According to DFT-LDA, the (100) surface of PtNiSi2 [Pmn21] (3.5 Å film) has a surface formation energy of 1.74 J m⁻².

At the r²SCAN level, Ge substituting for P (site 1 of 2) in CaFeP2O7 [P-1] (1 in 8) (remark: doubtful: it includes the strain energy of another functional's geometry) shows a substitution energy E_sub of 2.05 eV.

According to PBE0@PBE, ordered In0.25Ga0.75P(010) [#8] (thickness t = 9.8 Å) has a VBM depth below vacuum of 6.05 eV.

According to GGA-PBEsol, Ga2S2Se(010) [#9] (thickness t = 9.8 Å) has a surface formation energy of 0.43 J m⁻².

At the DFT-LDA level, an atomically thin sheet of Sn3SeS5 [#146] (2-layer) (remark: doubtful) shows an electron affinity χ of 5.55 eV.

At the SevenNet-0 (machine-learned potential) level, the (001) surface of HfTiO4 [P21] (15.1 Å film) shows a surface formation energy of 2.23 J m⁻².

According to DFT-LDA, a Ga_Al center (next to 3 Al and 8 Cu) in eta2-AlCu (doped with 10% gallium) has an electronic DOS in a window of about ±0.4 eV centered on the Fermi energy of 0.214 states/eV per atom.

According to GGA-PBE, the (11-20) face of YScO3 (yttrium orthoscandate) [#156] (thickness t = 7.1 Å) has a surface formation energy of 1.19 J m⁻².

According to GGA-PBEsol, a Sr_Ba center in cubic barium metastannate (1 of 8 replaced) has a unit cell dimension a of 4.117 Å, a doped-site bond distance d_avg, averaged over the 12 nearest neighbours of 2.881 Å and a relative change in volume per atom of -0.550 %.

According to GGA-PBEsol, HfTa2O6(100) [#139] (thickness t = 7.1 Å) has an average distance from each atom to its closest neighbor of 2.013 Å, a height difference between the highest and lowest nuclei in the film of 5.835 Å and a shortest interatomic distance of 1.978 Å.

According to r²SCAN, Cd2HgS2Se(010) [#8] (thickness t = 4.1 Å) has a surface formation energy of 0.29 J m⁻².

According to GGA-PBE, CsCl-type ScCd(110) (thickness t = 14.8 Å) (remark: doubtful: it includes the strain energy of another functional's geometry) has a surface formation energy of 1.12 J m⁻².

At the GGA-PBEsol level, MnP-type nickel monogermanide(010) (thickness t = 7.0 Å) shows an electronic DOS in a window of about ±0.4 eV centered on the Fermi energy of 0.550 states/eV per atom.

According to r2SCAN+D3(BJ), an atomically thin sheet of 3R-niobium(IV) sulfide (5-layer) has an average distance from each atom to its closest neighbor of 2.472 Å, a z_max − z_min of the atomic positions of 27.39 Å and an average interlayer spacing of 6.071 Å.

At the GGA-PBE level, W2FeB2(100) [#71] (thickness t = 9.5 Å) (remark: doubtful) shows a net spin moment of 0.17 μB/atom.

According to GGA-PBE, wurtzite InN [P63mc] has a bulk modulus B of 122 GPa. In the lab, it shows a bulk modulus of 125 GPa (wurtzite, X-ray diffraction).